DFT results

Within HSE06 on r²SCAN geometries, the O atom (of those within 4 Å) whose 1s level changes most at an O vacancy (charge +2) in a-InGaZnO (In:Ga:Zn = 1:4:1) (remark: such values missed their lab check; a learned potential made the glass; most sites include a lasting rearrangement of the glass) is found to have a mean abs(C_Q) of ¹⁷O over 34 sites of 4.96 MHz, a smallest absolute ¹⁷O quadrupole coupling constant C_Q among 34 sites of 2.17 MHz, a max abs(C_Q) of ¹⁷O over 34 sites of 7.67 MHz, a 1σ dispersion in the magnitude of C_Q (e²qQ/h) for ¹⁷O over 34 sites of 1.36 MHz, an average magnitude of C_Q = e²qQ/h for ¹⁷O over the 4 sites with a bonding environment of 2 Ga and 1 Zn of 5.59 MHz and a mean magnitude of the nuclear quadrupole coupling constant C_Q of ¹⁷O over the 11 sites bonded to 3 Ga of 5.66 MHz. The O atom (of those within 4 Å) whose 1s level changes most at an O vacancy (charge 0) in amorphous GaZnO_x (Ga/Zn = 1/2) was studied in HSE06 on r²SCAN geometries (remark: such values missed their lab check; a learned potential made the glass; some sites include a lasting rearrangement of the glass), where its average magnitude of C_Q = e²qQ/h for ¹⁷O over the 5 sites with a bonding environment of 1 Ga and 3 Zn equals 3.45 MHz and its mean magnitude of the nuclear quadrupole coupling constant C_Q of ¹⁷O over the 8 sites bonded to 4 Zn equals 2.51 MHz. A hydroxyl's O at interstitial H (charge -1; with two electrons trapped on metals) in amorphous InZnO_x (In/Zn = 1/1) was studied in HSE06 on r²SCAN geometries (remark: such values missed their lab check; a learned potential made the glass; most sites may ionize in a larger cell; some sites aren't minima in HSE06; most sites include a lasting rearrangement of the glass; most sites are probably less stable than at charge +1), where its mean magnitude of the nuclear quadrupole coupling constant C_Q of ¹⁷O over the 7 sites bonded to 3 In equals 5.35 MHz, its average magnitude of C_Q = e²qQ/h for ¹⁷O over the 3 sites with a bonding environment of 1 In and 2 Zn equals 5.55 MHz and its mean magnitude of the nuclear quadrupole coupling constant C_Q of ¹⁷O over the 4 sites bonded to 3 Zn equals 5.01 MHz. Within r2SCAN meta-GGA, the O atom (of those within 4 Å) whose 1s level changes most at an O vacancy (charge 0) in amorphous In-Ga-Zn oxide (In:Ga:Zn = 3:1:1) (remark: such values missed their lab check; a learned potential made the glass; some sites may ionize in a larger cell; some sites aren't minima in HSE06; some sites include a lasting rearrangement of the glass) is found to have a mean abs(C_Q) of ¹⁷O over 31 sites of 3.59 MHz, a smallest absolute ¹⁷O quadrupole coupling constant C_Q among 31 sites of 1.00 MHz, a max abs(C_Q) of ¹⁷O over 31 sites of 6.47 MHz, a 1σ dispersion in the magnitude of C_Q (e²qQ/h) for ¹⁷O over 31 sites of 1.53 MHz, an average magnitude of C_Q = e²qQ/h for ¹⁷O over the 3 sites with a bonding environment of 2 In and 1 Ga of 4.56 MHz and a mean magnitude of the nuclear quadrupole coupling constant C_Q of ¹⁷O over the 3 sites bonded to 2 In, 1 Ga and 1 Zn of 3.19 MHz. The O atom (of those within 4 Å) whose 1s level changes most at interstitial H (charge -1) in amorphous InGaO_x (In/Ga = 2/1) was studied in HSE06 on r²SCAN geometries (remark: such values missed their lab check; a learned potential made the glass; some sites aren't minima in HSE06; some sites include a lasting rearrangement of the glass; most sites probably have a lower form), where its mean abs(C_Q) of ¹⁷O over 32 sites equals 4.11 MHz, its smallest absolute ¹⁷O quadrupole coupling constant C_Q among 32 sites equals 1.76 MHz, its max abs(C_Q) of ¹⁷O over 32 sites equals 7.05 MHz, its 1σ dispersion in the magnitude of C_Q (e²qQ/h) for ¹⁷O over 32 sites equals 1.48 MHz, its average magnitude of C_Q = e²qQ/h for ¹⁷O over the 10 sites with a bonding environment of 2 In and 1 Ga equals 4.91 MHz and its average magnitude of C_Q = e²qQ/h for ¹⁷O over the 3 sites with a bonding environment of 2 In and 2 Ga equals 2.42 MHz. A hydroxyl's O at interstitial H (charge -1; with two electrons trapped on metals) in amorphous Ga-Zn oxide (Ga:Zn = 1:1) was studied in LAK on r²SCAN geometries (remark: such values missed their lab check; a learned potential made the glass; some sites may ionize in a larger cell; most sites include a lasting rearrangement of the glass), where its mean magnitude of the nuclear quadrupole coupling constant C_Q of ¹⁷O over the 6 sites bonded to 2 Zn equals 6.19 MHz and its mean magnitude of the nuclear quadrupole coupling constant C_Q of ¹⁷O over the 6 sites bonded to 3 Zn equals 4.42 MHz. A hydroxyl's O at interstitial H (charge +1) in amorphous InZnO_x (In/Zn = 5/1) was studied in LAK on r²SCAN geometries (remark: such values missed their lab check; a learned potential made the glass; some sites include a lasting rearrangement of the glass), where its mean abs(C_Q) of ¹⁷O over 28 sites equals 5.26 MHz, its smallest absolute ¹⁷O quadrupole coupling constant C_Q among 28 sites equals 3.12 MHz, its max abs(C_Q) of ¹⁷O over 28 sites equals 7.07 MHz, its 1σ dispersion in the magnitude of C_Q (e²qQ/h) for ¹⁷O over 28 sites equals 1.02 MHz, its average magnitude of C_Q = e²qQ/h for ¹⁷O over the 6 sites with a bonding environment of 2 In and 1 Zn equals 5.35 MHz and its mean magnitude of the nuclear quadrupole coupling constant C_Q of ¹⁷O over the 17 sites bonded to 3 In equals 5.17 MHz. The O atom (of those within 4 Å) whose 1s level changes most at interstitial H (charge -1) in amorphous InGaO_x (In/Ga = 3/1) was studied in HSE06 on r²SCAN geometries (remark: such values missed their lab check; a learned potential made the glass; some sites may ionize in a larger cell; some sites aren't minima in HSE06; some sites include a lasting rearrangement of the glass; most sites probably have a lower form), where its mean abs(C_Q) of ¹⁷O over 34 sites equals 4.02 MHz, its smallest absolute ¹⁷O quadrupole coupling constant C_Q among 34 sites equals 1.14 MHz, its max abs(C_Q) of ¹⁷O over 34 sites equals 6.54 MHz, its 1σ dispersion in the magnitude of C_Q (e²qQ/h) for ¹⁷O over 34 sites equals 1.52 MHz, its average magnitude of C_Q = e²qQ/h for ¹⁷O over the 8 sites with a bonding environment of 2 In and 1 Ga equals 4.99 MHz and its mean magnitude of the nuclear quadrupole coupling constant C_Q of ¹⁷O over the 10 sites bonded to 3 In equals 4.30 MHz.